Simulation summary

compound	symmetry	case	expt.	method	result
MgZnBeTe3	P1	-	-	HSEsol	computed E_g^dir 3.17 eV; computed SOC-corrected band gap 2.70 eV; mass per unit volume 4.88 g/cm^3; formation energy ΔE_cp relative to the most competing phases 26 meV per atom
K3Ti2ON3	Pnma	-	-	r2SCAN	E_form -1.35 eV per atom
BaO	F-43m	-	BaO (6-coordinated, Fm-3m): bulk modulus 66.2 GPa	r²SCAN+rVV10	K_0 54 GPa
CuCsS	Cmcm	-	-	HSE06	computed E_g^dir 2.94 eV; computed SOC-corrected band gap 2.70 eV
Sc2InAs3O12	Imma	(1 0 0) facet	-	r2SCAN	surface formation energy 0.64 J m-2
AlZrTe2	P-3m1	-	-	r2SCAN	E_form -0.48 eV per atom
AcGe3	P63/mmc	(0001) surface	-	r2SCAN	surface formation energy 0.52 J m-2
Au10Ag2Cu21Pd3	C2/m	-	-	PBEsol	computed energy gap 0.00 eV